First-principles data

We ran PBEsol ΔSCF on r2SCAN+rVV10 geometries on a C atom (in a molecule with no bond to the surface; bonded to 2 H, O and C; one of 3 alike) of intact adsorbed Sb(OEt)3 on (101)-oriented α-cristobalite SiO2 with a single-silanol surface concentration of 4.9 × 10¹⁴ cm⁻² (areal coverage of 0.61 per square nanometer) (remark: not checked against measurements; less sure, as electrons probably drifted into a level that the hole pulls down) and found that its core-level C 1s binding-energy shift (relative to C bonded to 2 H, O and C in gaseous Sb(OEt)3) is 0.16 eV. When a vacuum-separated ZrO2 (100) slab containing 3 cation planes and constructed from the non-centrosymmetric orthorhombic structure (space group Pca2_1) (uncapped clean surfaces, c-axis polar) is calculated with r2SCAN+rVV10 (remark: not checked against measurements; it may have no barrier to the lower form; only metastable; the k-mesh can miss a band edge), the ionization potential (IP) at the face with the higher vacuum level is 7.40 eV, the E_vac − E_VBM at the surface with the lower E_vac is 7.16 eV, the χ (face with higher E_vac) is 3.76 eV, the electron affinity (EA) on the lower-vacuum-level side is 3.53 eV and the calculated band gap (counting any surface states) is 3.64 eV. We ran rev-vdW-DF2 on Al(Me-amd)I adsorbed on Al-terminated Ni2Al3(10-11) (Me-amd: N,N'-dimethylacetamidinate) (remark: this method missed its lab check) and found that its formation energy referenced to solid Al and gas-phase CH4, NH3, HI and H2 is -0.04 eV. We ran r2SCAN-D4//ωB97X-D3(BJ) on the gas-phase abstraction Pt(CH3)2(cod) + O → Pt(CH2)(CH3)(cod) + OH (cod: 1,5-cyclooctadiene) (remark: the same calculation in ωB97M-V missed its lab check on transition metals' reaction enthalpies) and found that its ΔH of reaction at 298 K is -51.1 kJ/mol.